Computed values

SrSn2Te3 (P-3m1), (11-20) surface, 4.5 Å film; HSE06; specific surface energy: 0.2 J/m²
ZrTiSi (P4/nmm), (100) surface, 5.6 Å film; PET-OMAD-S (machine-learned potential); specific surface energy: 2.2 J/m²
La2CrGa6 (Fm-3m), (110) surface, 12.6 Å film; HSE06 (remark: not the ground state; doubtful: it includes the strain energy of another functional's geometry); specific surface energy: 1.1 J/m²
Ca8Y(001) slab (No. 139), 8.2 Å thin film; r2SCAN; specific surface energy: 0.5 J/m²
CoNi2Au3Sn6(100) slab (No. 12), 19.0 Å thin film; r2SCAN; specific surface energy: 1.2 J/m²
inverse trirutile Cr2WO6(100) slab, 9.1 Å thin film; r2SCAN (remark: not the ground state); specific surface energy: 1.5 J/m²
Sc3Zn2In(110) slab (No. 123), 11.7 Å thin film; LDA (remark: doubtful: it includes the strain energy of another functional's geometry); specific surface energy: 1.5 J/m²
GaTaO4 (C2/m), (001) surface, 12.8 Å film; SOGGA; specific surface energy: 0.5 J/m²
Rb2IrO2F4(110) slab (No. 12), 10.3 Å thin film; LDA (remark: doubtful: it includes the strain energy of another functional's geometry); specific surface energy: 0.4 J/m²
Tl2RuCl2Br4(001) slab (No. 12), 11.7 Å thin film; PBEsol; specific surface energy: 0.1 J/m²
AuCu2(001) slab (No. 141), 11.5 Å thin film; MACE-MPA-0 (machine-learned potential); specific surface energy: 0.9 J/m²
Ca3RhCu(001) slab (No. 59), 12.9 Å thin film; r2SCAN+SOC; specific surface energy: 0.6 J/m²
Y3Co2Ni(110) slab (No. 123), 9.4 Å thin film; HSE06 (remark: doubtful: it includes the strain energy of another functional's geometry); specific surface energy: 1.4 J/m²
MnFe2Ni(11-20) slab (No. 166), 6.1 Å thin film; HISS (remark: doubtful: it includes the strain energy of another functional's geometry); specific surface energy: 1.2 J/m²
MgCd2STe2 (P3m1), (11-20) surface, 8.8 Å film; HSEsol (remark: doubtful: it includes the strain energy of another functional's geometry); specific surface energy: 0.3 J/m²
Pd2NiAu3Sn6 (C2/m), (100) surface, 10.8 Å film; MACE-MPA-0 (machine-learned potential); specific surface energy: 0.6 J/m²
Zr2PdSi2(100) slab (No. 71), 5.7 Å thin film; SevenNet-0 (machine-learned potential); specific surface energy: 1.9 J/m²
Ti2VC2 (C2/m), (001) surface, 16.6 Å film; PBEsol; specific surface energy: 2.7 J/m²
MnNi3 (P63/mmc), (0001) surface, 4.0 Å film; HISS (remark: doubtful: it includes the strain energy of another functional's geometry); specific surface energy: 1.2 J/m²
InAlN2(010) slab (No. 33), 10.0 Å thin film; HSE12s (remark: doubtful: it includes the strain energy of another functional's geometry); specific surface energy: 2.0 J/m²
CaLa4N4(001) slab (No. 87), 7.9 Å thin film; SG4 (remark: doubtful: it includes the strain energy of another functional's geometry); specific surface energy: 0.7 J/m²
Ca5Ga(101) slab (No. 123), 10.9 Å thin film; SCAN+rVV10 (remark: doubtful: it includes the strain energy of another functional's geometry); specific surface energy: 0.7 J/m²
Hf3Pd2NiGaAl2(010) slab (No. 38), 18.2 Å thin film; r2SCAN; specific surface energy: 2.1 J/m²
Cd4HgSe5(11-20) slab (No. 160), 4.3 Å thin film; PBEsol; specific surface energy: 0.3 J/m²